Calculated properties

Cs2TaBr4F2 in C2/m was studied in r2SCAN+rVV10 shifted to the HSE06 gap, where its refractive index at 589 nm (at 9° from a) equals 1.69, its refractive index at 589 nm (along b) equals 1.84 and its refractive index at 589 nm (nearly perpendicular to the ab plane) equals 1.84.
orthorhombic Zr3Rh4Cu in No. 47 was studied in DFT (r2SCAN), where its elastic constant (C11) equals 279 GPa, its elastic constant (C12) equals 166 GPa, its elastic constant (C13) equals 144 GPa, its elastic constant (C22) equals 242 GPa, its elastic constant (C23) equals 141 GPa and its elastic constant (C33) equals 253 GPa.
Within hybrid DFT (HSE06), tetragonal Ba2SrBN3 in No. 123 is found to have a calculated least direct gap of 1.87 eV and a calculated band gap with spin-orbit coupling of 1.80 eV.
Th(SO4)(TeO3) in P21/c was studied in r2SCAN+rVV10, where its mean Bader basin volume (Th) equals 16.9 Å³, its mean Bader basin volume (Te) equals 17.8 Å³, its mean Bader basin volume (S) equals 3.5 Å³ and its mean Bader basin volume (O) equals 14.1 Å³.
trigonal CdNpTiO6 in No. 163 was studied in DFT (r2SCAN), where its site moments (Np) equals 1.01 μB and its site moments (O) equals -0.04 μB.
Within DFT (r2SCAN), orthorhombic LaMgNiGa2 in No. 44 is found to have a mean Bader charge (La) of 1.45 e, a mean Bader charge (Mg) of 1.46 e, a mean Bader charge (Ni) of -1.24 e and a mean Bader charge (Ga) of -0.84 e.
Within DFT (r2SCAN), tetragonal Sr2CuO4 in No. 139 (remark: metallic, and in good metals electrons carry most of the heat) is found to have an electronic thermal conductivity by Wiedemann Franz at 300 K of 23 W/(m K), a bulk over shear modulus of 1.81, a longitudinal sound speed of 6.16 km/s, a transverse sound speed of 3.48 km/s, a mean sound speed of 3.87 km/s, a Debye temperature of 490 K and a minimum lattice thermal conductivity of 1.3 W/(m K).
Ni4CuGe in C2/m was studied in DFT (r2SCAN), where its colour CIELAB (L*) equals 80, its colour CIELAB (a*) equals 2, its colour CIELAB (b*) equals 4 and its colour CIELAB (C*) equals 5.
triclinic C10H8N2O2S in No. 2 was studied in r2SCAN+rVV10, where its hole mass (at 4° from a) equals 2.9 m_e, its hole mass (at 6° from b) equals 18 m_e and its hole mass (at 4° from the normal to the ab plane) equals 46 m_e.
rhombohedral LaV2Fe9 in No. 166 was studied in DFT (r2SCAN), where its resistivity times mean free path along worst axis equals 21.8 ×10⁻¹⁶ Ω m² and its spin polarisation of current equals 59 %.
monoclinic Fe2GaCl8 in No. 8 was studied in r2SCAN+U+rVV10, where its mean electron mass equals 11.00 electron masses.
Within DFT (r2SCAN), monoclinic Y3Al2Si4 in No. 12 is found to have a nearest neighbours (Si–Si) of 2.36 Å, a nearest neighbours (Al–Si) of 2.39 Å and a nearest neighbours (Y–Si) of 3.02 Å.